Computed values

DFT (r2SCAN) run on Sc₂SbS in R-3m finished: per-atom electron population of the occupied S(3p) states = 4.8, occupied S 3p band centre relative to E_F = -5.44 eV
DFT (r2SCAN) run on TmMgSn in I4/mmm finished: imaginary part of the interband dielectric function at 0.5 eV = 29, imaginary part of the interband dielectric function at 0.75 eV = 26, imaginary part of the interband dielectric function at 1 eV = 24, imaginary part of the interband dielectric function at 1.25 eV = 20, imaginary part of the interband dielectric function at 1.5 eV = 18, imaginary part of the interband dielectric function at 2 eV = 16
DFT (r2SCAN) run on La₂Ni₃Ru in R-3m finished: average La Bader charge = 1.16 e, average Ni Bader charge = -0.49 e, average Ru Bader charge = -0.85 e
DFT (r2SCAN) run on ZrNi₂ in Cmcm finished: width of the energy range where the principal components of Re ε differ in sign = 0.00 eV, average interband contribution to Im(ε) in the 800–2500 nm range = 49
r2SCAN+rVV10 run on C₃₀H₃₄O₂ in P-1 finished: single-crystal elastic constant C24 = 0.3 GPa, single-crystal elastic constant C25 = 1.4 GPa, single-crystal elastic constant C26 = 0.7 GPa, single-crystal elastic constant C34 = -3.8 GPa, single-crystal elastic constant C35 = -2.0 GPa, single-crystal elastic constant C36 = -0.4 GPa
r2SCAN+rVV10 run on Y4CuTe3 in Cmmm finished: volume-normalised absorption cross-section of a small spherical particle in water over 400–700 nm = 16 μm²/μm³, volume-normalised absorption cross-section of a small spherical particle in water over 700–1350 nm = 13 μm²/μm³
DFT (r2SCAN) run on KSrAsO₄·8H₂O in I4₁md finished: per-atom electron population of the occupied As(4p) states = 1.2, normalized first moment of the occupied As 4p projected density of states about the VBM = -3.54 eV, per-atom electron population of the occupied O(2p) states = 5.0, normalized first moment of the occupied O 2p projected density of states about the VBM = -2.52 eV
hybrid DFT (HSE06) run on Li₂Sr₄Cd₃P₆ in Cmcm finished: computed band gap E_g = 1.33 eV